## Cu1 Pd5 Zn2 (space group Pbam, no. 55)
r2SCAN results
mean interband ε2 from 800 to 2500 nm: 49

## Ge2 Mo1 Pt2 Si1 (space group Pmc2<sub>1</sub>, no. 26)
r2SCAN results
mean interband ε2 from 800 to 2500 nm: 13

## Ni3 Sc2 Si4 (space group Cmce, no. 64)
r2SCAN results
mean interband ε2 from 800 to 2500 nm: 36

## Al7 Mg2 (space group P-31m, no. 162)
r2SCAN results
mean interband ε2 from 800 to 2500 nm: 67

## Al7 Nb6 (space group R-3m, no. 166)
r2SCAN results
mean interband ε2 from 800 to 2500 nm: 42

## Mg1 Pd8 Sb2 (space group Immm, no. 71)
r2SCAN results
mean interband ε2 from 800 to 2500 nm: 40

## Mo1 Pd4 Pt1 (space group P2/m, no. 10)
r2SCAN results
mean interband ε2 from 800 to 2500 nm: 74

## Ca2 Cu1 Ni1 Sn4 (space group Amm2, no. 38)
r2SCAN results
mean interband ε2 from 800 to 2500 nm: 24

## In1 Mg1 Pd6 (space group P-6m2, no. 187)
r2SCAN results
mean interband ε2 from 800 to 2500 nm: 35

## HfTiSbAs (space group P63mc)
r2SCAN results
mean interband ε2 from 800 to 2500 nm: 33

## As2 Bi2 Ca3 Pd4 (space group P-3m1, no. 164)
r2SCAN results
mean interband ε2 from 800 to 2500 nm: 19

## Ga3 Hf1 Y1 (space group Cmcm, no. 63)
r2SCAN results
mean interband ε2 from 800 to 2500 nm: 25